Simulation summary

Task: estimate the PET-OMat-S (machine-learned potential) result for ordered Ta0.5Nb0.5As in Pc.
Answer: polycrystalline shear modulus in the Voigt-Reuss-Hill approximation 89.70 GPa, Young's modulus (Voigt–Reuss–Hill average) 228.5 GPa, highest zone-center phonon frequency of the computed cell 282.0 1/cm, excess enthalpy over a mechanical mixture of I41md TaAs and I41md NbAs 1.472 meV/atom, polycrystalline Poisson's ratio ν (Hill average) 0.274 and speed of sound (longitudinal, polycrystalline) 5.391 km/s

Q: What does GW (G0W0@PBE) give for Be2Hg2STe3 in Pmm2 (-3% biaxial strain in the (001) plane, other dimensions held)?
A: The calculated band gap Eg is 0.70 eV.

Q: What does r2SCAN+D3(BJ) give for F in Cmce (under an applied pressure of 3 GPa) (remark: without LO-TO splitting)?
A: The highest optical phonon frequency at Γ is 1013 1/cm.

Task: estimate the HSE06 result for Sc2PBi in P63/mmc (+0.5% biaxial strain in the (11-20) plane).
Answer: density of electronic states g(E) within roughly 0.2 eV on either side of the Fermi level 0.274 states/eV per atom, strain energy per atom 0.533 meV/atom and mean in-plane stress σ∥ (positive = tensile) 0.687 GPa

Task: estimate the vdW-DF-C09 result for TaMoC2 in P3m1.
Answer: density of electronic states g(E) within roughly 0.2 eV on either side of the Fermi level 0.450 states/eV per atom

Task: estimate the LDA result for NbHf3CN3 in P4/mmm.
Answer: mean atomic volume 11.1 A^3/atom

Q: What does PBEsol give for Cu2BeCl4 in I-42m?
A: The compression modulus is 33 GPa.

Task: estimate the HISS result for ZnRhF6 in R-3.
Answer: calculated band gap Eg 3.49 eV

Q: What does HSE06+BSE give for wurtzite BeO?
A: The binding energy Eb of the lowest-energy direct exciton is 0.692 eV, the lowest dipole-allowed exciton energy is 8.830 eV and the n_BSE(589 nm) is 1.809.
Experiment gives it an exciton binding energy of 175 meV (wurtzite) and a refractive index of 1.72 (hexagonal, at 589 nm).

Q: What does r²SCAN give for Ga2PN in P4/mmm (-2.4% biaxial strain in the (001) plane)?
A: The strain component in the direction normal to (001) is 1.696 %.

Q: What does LDA give for IrNaS2 in R-3m?
A: The calculated direct band gap is 1.043 eV.

Q: What does HSE06 give for W2GeP in P4mm?
A: The formation energy per atom is -0.09 eV atom⁻¹.